Simulation summary

According to ωB97M-V/SMD//B3LYP-D4, the first transition state in the aqueous cleavage of the Ga-O bond of Ga(OH)2(H2O)-OZn(OH)(H2O)2 (a cluster model of an oxide of In, Ga, Zn or Sn, such as IGZO or ITO) by HF (3 further explicit waters, etchant at 1 mol/L, a path on which the metal first binds the new group; at this point: Ga-F forms) has a Ga-F Wiberg bond order (forming bond) of 0.14.